- interstitial hydrogen in low-density amorphous InGaZnO4 (4.75 g/cm³), number of atoms: 168, sample index: 6: HISS + transition-state theory with r2SCAN prefactors (remark: a learned potential made the glass; the activation energy is too high, to judge by measurements) activation energy for defect diffusion (charge +1, 100–400 °C) 1.59 eV, base-10 logarithm of the diffusivity prefactor D_0 in cm²/s in the +1 charge state, 100–400 °C -1.6